Calculated properties

Formula	System	Method	Shortest bond from adsorbate O to surface Cu [Å]
C2H5OH adsorbed on bare Cu(110)	coverage 0.93 per nm², intact	rev-vdW-DF2	2.11